Computed values

With HSE06 + SOC, we obtain for holes in Ga4Sb3As (space group I-42m) a thermopower at 900 K for a doping level of 1e+18 cm⁻³ of 404 uV/K, a thermopower at 900 K for a doping level of 1e+19 cm⁻³ of 366 uV/K, a thermopower at 900 K for a doping level of 1e+20 cm⁻³ of 189 uV/K and a thermopower at 900 K for a doping level of 1e+21 cm⁻³ of 77 uV/K.

Calculations on hole carriers in Zn<sub>6</sub>La<sub>2</sub>Ge<sub>3</sub> (space group #189) with HSE06 + SOC yield a thermopower at 900 K for a doping level of 1e+18 cm⁻³ of -35 uV/K, a thermopower at 900 K for a doping level of 1e+19 cm⁻³ of -34 uV/K, a thermopower at 900 K for a doping level of 1e+20 cm⁻³ of -25 uV/K and a thermopower at 900 K for a doping level of 1e+21 cm⁻³ of 66 uV/K.

With r²SCAN + SOC, we obtain for electrons in CaZn3(CO3)4 (space group R32) a thermopower at 900 K for a doping level of 1e+18 cm⁻³ of -707 uV/K, a thermopower at 900 K for a doping level of 1e+19 cm⁻³ of -509 uV/K, a thermopower at 900 K for a doping level of 1e+20 cm⁻³ of -313 uV/K and a thermopower at 900 K for a doping level of 1e+21 cm⁻³ of -134 uV/K.

With r²SCAN + SOC, we obtain for conduction electrons in Tl<sub>2</sub>CS<sub>3</sub> (space group #15) a thermopower at 900 K for a doping level of 1e+18 cm⁻³ of -722 uV/K, a thermopower at 900 K for a doping level of 1e+19 cm⁻³ of -525 uV/K, a thermopower at 900 K for a doping level of 1e+20 cm⁻³ of -328 uV/K and a thermopower at 900 K for a doping level of 1e+21 cm⁻³ of -140 uV/K.

With HSE06 + SOC, we obtain for hole carriers in monoclinic Ga<sub>2</sub>S<sub>3</sub> (space group #9) a thermopower at 900 K for a doping level of 1e+18 cm⁻³ of 737 uV/K, a thermopower at 900 K for a doping level of 1e+19 cm⁻³ of 538 uV/K, a thermopower at 900 K for a doping level of 1e+20 cm⁻³ of 341 uV/K and a thermopower at 900 K for a doping level of 1e+21 cm⁻³ of 151 uV/K.

With r²SCAN + SOC, we obtain for hole carriers in PaCl<sub>5</sub> (space group #15) a thermopower at 900 K for a doping level of 1e+18 cm⁻³ of 803 uV/K, a thermopower at 900 K for a doping level of 1e+19 cm⁻³ of 604 uV/K, a thermopower at 900 K for a doping level of 1e+20 cm⁻³ of 407 uV/K and a thermopower at 900 K for a doping level of 1e+21 cm⁻³ of 215 uV/K.

With r²SCAN + SOC, we obtain for conduction electrons in AlCuTeS (space group #9) a thermopower at 900 K for a doping level of 1e+18 cm⁻³ of -651 uV/K, a thermopower at 900 K for a doping level of 1e+19 cm⁻³ of -453 uV/K, a thermopower at 900 K for a doping level of 1e+20 cm⁻³ of -263 uV/K and a thermopower at 900 K for a doping level of 1e+21 cm⁻³ of -112 uV/K.

Calculations on hole carriers in Ta<sub>2</sub>Ba<sub>3</sub>O<sub>8</sub> (space group #166) with HSE06 + SOC yield a thermopower at 900 K for a doping level of 1e+18 cm⁻³ of 865 uV/K, a thermopower at 900 K for a doping level of 1e+19 cm⁻³ of 667 uV/K, a thermopower at 900 K for a doping level of 1e+20 cm⁻³ of 468 uV/K and a thermopower at 900 K for a doping level of 1e+21 cm⁻³ of 270 uV/K.

With HSE06 + SOC, we obtain for hole carriers in RbGeBr<sub>3</sub> (space group #33) a thermopower at 900 K for a doping level of 1e+18 cm⁻³ of 500 uV/K, a thermopower at 900 K for a doping level of 1e+19 cm⁻³ of 305 uV/K and a thermopower at 900 K for a doping level of 1e+20 cm⁻³ of 136 uV/K.

With r²SCAN + SOC, we obtain for holes in CdSnSbP (space group I212121) (remark: The undoped crystal's own electrons and holes change the coefficient by 10 μV/K or more up to 10¹⁸ per cm³ at 300 K, up to 10¹⁹ at 600 K and up to 10²⁰ at 900 K, and the second set's often at heavier doping and lower temperature too. Those values, of which some even have their sign reversed, hang on the gap, and on giving electrons and holes the same relaxation time. r2SCAN usually makes a gap too narrow. HSE06 gives these bands a gap of 0.28 eV) a thermopower at 900 K for a doping level of 1e+18 cm⁻³ of -61 uV/K, a thermopower at 900 K for a doping level of 1e+19 cm⁻³ of 50 uV/K, a thermopower at 900 K for a doping level of 1e+20 cm⁻³ of 211 uV/K and a thermopower at 900 K for a doping level of 1e+21 cm⁻³ of 105 uV/K.

Calculations on hole carriers in Sr<sub>3</sub>Se<sub>2</sub>S (space group #71) with HSE06 + SOC yield a thermopower at 900 K for a doping level of 1e+18 cm⁻³ of 667 uV/K, a thermopower at 900 K for a doping level of 1e+19 cm⁻³ of 470 uV/K, a thermopower at 900 K for a doping level of 1e+20 cm⁻³ of 278 uV/K and a thermopower at 900 K for a doping level of 1e+21 cm⁻³ of 124 uV/K.

Calculations on hole carriers in Al<sub>2</sub>CaC<sub>2</sub> (space group #164) with r²SCAN + SOC (remark: The undoped crystal's own electrons and holes change the coefficient by 10 μV/K or more up to 10¹⁸ per cm³ at 900 K, and the second set's often at heavier doping and lower temperature too. Those values hang on the gap, and on giving electrons and holes the same relaxation time. r2SCAN usually makes a gap too narrow. HSE06 gives these bands a gap of 1.59 eV) yield a thermopower at 900 K for a doping level of 1e+18 cm⁻³ of 606 uV/K, a thermopower at 900 K for a doping level of 1e+19 cm⁻³ of 551 uV/K, a thermopower at 900 K for a doping level of 1e+20 cm⁻³ of 357 uV/K and a thermopower at 900 K for a doping level of 1e+21 cm⁻³ of 176 uV/K.

Calculations on holes in Tl2CO3 (space group C2/m) with r²SCAN + SOC yield a thermopower at 900 K for a doping level of 1e+18 cm⁻³ of 782 uV/K, a thermopower at 900 K for a doping level of 1e+19 cm⁻³ of 584 uV/K, a thermopower at 900 K for a doping level of 1e+20 cm⁻³ of 386 uV/K and a thermopower at 900 K for a doping level of 1e+21 cm⁻³ of 194 uV/K.

With HSE06 + SOC, we obtain for hole carriers in Al<sub>2</sub>Ag<sub>2</sub>SeS<sub>3</sub> (space group #5) a thermopower at 900 K for a doping level of 1e+18 cm⁻³ of 808 uV/K, a thermopower at 900 K for a doping level of 1e+19 cm⁻³ of 610 uV/K, a thermopower at 900 K for a doping level of 1e+20 cm⁻³ of 411 uV/K and a thermopower at 900 K for a doping level of 1e+21 cm⁻³ of 212 uV/K.

With r²SCAN + SOC, we obtain for conduction electrons in Ba<sub>3</sub>As<sub>2</sub>O<sub>8</sub> (space group #166) a thermopower at 900 K for a doping level of 1e+18 cm⁻³ of -530 uV/K, a thermopower at 900 K for a doping level of 1e+19 cm⁻³ of -334 uV/K and a thermopower at 900 K for a doping level of 1e+20 cm⁻³ of -153 uV/K.

With r²SCAN + SOC, we obtain for hole carriers in InYO<sub>3</sub> (space group #167) a thermopower at 900 K for a doping level of 1e+18 cm⁻³ of 827 uV/K, a thermopower at 900 K for a doping level of 1e+19 cm⁻³ of 629 uV/K, a thermopower at 900 K for a doping level of 1e+20 cm⁻³ of 431 uV/K and a thermopower at 900 K for a doping level of 1e+21 cm⁻³ of 233 uV/K.

With r²SCAN + SOC, we obtain for conduction electrons in In<sub>2</sub>Ca (space group #194) (remark: The undoped crystal's own electrons and holes change the coefficient by 10 μV/K or more up to 10²¹ per cm³ at 300 K, up to 10²¹ at 600 K and up to 10²¹ at 900 K, and the second set's often at heavier doping and lower temperature too. Those values hang on the overlap, and on giving electrons and holes the same relaxation time. r2SCAN can close a real gap. HSE06 gives these bands no gap) a thermopower at 900 K for a doping level of 1e+18 cm⁻³ of -38 uV/K, a thermopower at 900 K for a doping level of 1e+19 cm⁻³ of -38 uV/K, a thermopower at 900 K for a doping level of 1e+20 cm⁻³ of -42 uV/K and a thermopower at 900 K for a doping level of 1e+21 cm⁻³ of -54 uV/K.

With r²SCAN + SOC, we obtain for hole carriers in Tl<sub>2</sub>SiSe<sub>3</sub> (space group #2) a thermopower at 900 K for a doping level of 1e+18 cm⁻³ of 707 uV/K, a thermopower at 900 K for a doping level of 1e+19 cm⁻³ of 509 uV/K, a thermopower at 900 K for a doping level of 1e+20 cm⁻³ of 313 uV/K and a thermopower at 900 K for a doping level of 1e+21 cm⁻³ of 131 uV/K.

With HSE06 + SOC, we obtain for conduction electrons in cubic BiBa<sub>2</sub>SbO<sub>6</sub> a thermopower at 900 K for a doping level of 1e+18 cm⁻³ of -640 uV/K, a thermopower at 900 K for a doping level of 1e+19 cm⁻³ of -442 uV/K, a thermopower at 900 K for a doping level of 1e+20 cm⁻³ of -251 uV/K and a thermopower at 900 K for a doping level of 1e+21 cm⁻³ of -96 uV/K.

With HSE06 + SOC, we obtain for conduction electrons in SnAs<sub>4</sub>Se<sub>7</sub> (space group #164) a thermopower at 900 K for a doping level of 1e+18 cm⁻³ of -135 uV/K, a thermopower at 900 K for a doping level of 1e+19 cm⁻³ of -209 uV/K and a thermopower at 900 K for a doping level of 1e+20 cm⁻³ of -150 uV/K.

With HSE06 + SOC, we obtain for hole carriers in Zn<sub>2</sub>Sr<sub>2</sub>O<sub>2</sub>SeS (space group #156) a thermopower at 900 K for a doping level of 1e+18 cm⁻³ of 596 uV/K, a thermopower at 900 K for a doping level of 1e+19 cm⁻³ of 399 uV/K, a thermopower at 900 K for a doping level of 1e+20 cm⁻³ of 214 uV/K and a thermopower at 900 K for a doping level of 1e+21 cm⁻³ of 88 uV/K.

Calculations on hole carriers in SnGaCa (space group #194) with r²SCAN + SOC (remark: The undoped crystal's own electrons and holes change the coefficient by 10 μV/K or more up to 10²⁰ per cm³ at 300 K, up to 10²⁰ at 600 K and up to 10²¹ at 900 K, and the second set's often at heavier doping and lower temperature too. Those values, of which some even have their sign reversed, hang on the overlap, and on giving electrons and holes the same relaxation time. r2SCAN can close a real gap. HSE06 gives these bands no gap) yield a thermopower at 900 K for a doping level of 1e+18 cm⁻³ of -36 uV/K, a thermopower at 900 K for a doping level of 1e+19 cm⁻³ of -36 uV/K, a thermopower at 900 K for a doping level of 1e+20 cm⁻³ of -32 uV/K and a thermopower at 900 K for a doping level of 1e+21 cm⁻³ of 22 uV/K.

With HSE06 + SOC, we obtain for hole carriers in Sr<sub>2</sub>GeF<sub>8</sub> (space group #12) a thermopower at 900 K for a doping level of 1e+18 cm⁻³ of 808 uV/K, a thermopower at 900 K for a doping level of 1e+19 cm⁻³ of 610 uV/K, a thermopower at 900 K for a doping level of 1e+20 cm⁻³ of 411 uV/K and a thermopower at 900 K for a doping level of 1e+21 cm⁻³ of 214 uV/K.

Calculations on electrons in WO3 (space group P4/nmm) with HSE06 + SOC yield a thermopower at 900 K for a doping level of 1e+18 cm⁻³ of -605 uV/K, a thermopower at 900 K for a doping level of 1e+19 cm⁻³ of -407 uV/K, a thermopower at 900 K for a doping level of 1e+20 cm⁻³ of -210 uV/K and a thermopower at 900 K for a doping level of 1e+21 cm⁻³ of -45 uV/K.